Computed values

- Rh-Ni-Al compound Rh₂NiAl₄ [R-3m, No. 166]: PET-OMat-S (machine-learned potential) incompressibility 149 GPa
- Ga-Al-Bi compound Ga₅Al₃Bi₈ [Amm2, No. 38]: HSE06 calculated band gap Eg 0.00 eV
- NaZnSeH [R-3m, No. 166]: GGA-PBEsol hole conductivity effective mass (directional harmonic mean) 0.574 mₑ
- niobium boride Nb₃B₂ [P4/mbm, No. 127], biaxial ε∥ = +2.4%, (001) plane: GGA-PBEsol electronic DOS in a window of about ±0.2 eV centered on the Fermi energy 0.275 states/eV per atom, strain energy 22.83 meV per atom, average in-plane stress (tensile positive) 12.39 GPa
- In₂Al₃Ga₃P₆Sb₂ [Cm, No. 8]: r²SCAN E_form -0.39 eV/atom
- ZrAlGe [Cmcm]: r²SCAN cell volume per atom 18.2 Å^3/atom
- gold bismuth oxide AuBiO₂ [P2₁/m, No. 11]: DD-r2SCANH calculated direct band gap 2.649 eV
- scandium iron gallium carbide Sc₂FeGaC [P4/mmm, No. 123]: vdW-DF2 E_form -0.51 eV/atom
- Cu-Zn-Ga compound Cu₂Zn₃Ga₃ [R32, No. 155]: HSE06 cell volume per atom 15.0 Å^3/atom
- K2MnI6 [Fm-3m]: HSE06 calculated band gap Eg 0.00 eV
- yttrium palladium sulfide YPd₅S [P4/mmm, No. 123]: MACE-MPA-0 (machine-learned potential) E_form -0.60 eV/atom
- CoAuCu4Sn6 [P-3m1], at 20 GPa: r²SCAN cell volume per atom 16.4 Å^3/atom